DFT results

Calculations on LaPd7As2 in I4/mmm with DFT (PBEsol) yield a density of states within about 0.2 eV of the Fermi level of 0.457 states/eV per atom, a shear modulus (Hill average) of 36.38 GPa, a Young's modulus (Hill average) of 100.7 GPa, an elastic constant C11 of 190.9 GPa, an elastic constant C12 of 126.9 GPa and an elastic constant C13 of 114.2 GPa.
Calculations on Pb<sub>5</sub>STe<sub>4</sub> in C2/m with r2SCAN meta-GGA yield a formation energy of -0.53 eV per atom.
With EAM (force field), we obtain for CuPd<sub>2</sub>Zr in Pmmn a volume of 16.1 Å³ per atom.
With r²SCAN+rVV10, we obtain for the IrMnSnTi(110) surface in F-43m (6.5 Å thick film) (remark: doubtful) a largest spin moment on one atom of 4.306 μB.
With HSE06 hybrid DFT, we obtain for a neutral iridium vacancy in GaIr<sub>3</sub>La<sub>2</sub> in R-3m (cell size N<sub>atoms</sub> = 24) a density of states within about 0.4 eV of the Fermi level of 0.410 states/eV per atom.
With r²SCAN+rVV10, we obtain for a neutral interstitial hydrogen atom in CuS<sub>2</sub>Y in P2<sub>1</sub>/c (vs. pure elements, 32 atoms/cell) a formation energy of 1.28 eV.
Calculations on the Al<sub>3</sub>Hf<sub>3</sub>Pd<sub>2</sub>Rh(10-10) surface in P-62m (12.4 Å thick film) with HSEsol (remark: doubtful: it includes the strain energy of another functional's geometry) yield a surface energy of 2.25 J/m².
Calculations on AlCu<sub>2</sub>InSe<sub>4</sub> in I-42m with DFT (PBEsol) (remark: without LO-TO splitting) yield a highest zone-center phonon of 366 cm⁻¹.
Calculations on a neutral vanadium vacancy (site 2 of 2) in C<sub>6</sub>NbTa<sub>3</sub>V<sub>2</sub> in P4mm (vs. pure elements, 48 atoms/cell) with r²SCAN+SOC yield a formation energy of 4.05 eV.
Calculations on the (110) surface of Ti2Nb2CN3 in P4/mmm (6.5 Å film) with DFT (PBEsol) yield a calculated band gap of 0.00 eV.
Calculations on a neutral tellurium vacancy (next to 2 Sn, 1 Te and 1 Ti) in S<sub>4</sub>Sn<sub>3</sub>Te<sub>4</sub>Ti in C2/m (cell size N<sub>atoms</sub> = 36) with DFT-LDA yield a density of states within about 0.4 eV of the Fermi level of 0.354 states/eV per atom.
Calculations on the Co<sub>2</sub>Rb<sub>2</sub>RhS<sub>4</sub>(110) surface in Fmmm (4.9 Å thick film) with r²SCAN+rVV10 yield a magnetic moment of 0.56 μB per atom.